Crystal	Method	Remark	Energy change on adsorbing an isolated atom on the surface (negative if bound) [eV]
a single W adatom on Cu(111) with Pd in a quarter of its top layer	r2SCAN+rVV10	this method missed its lab check on metal adatoms; the added element's arrangement is assumed	-3.276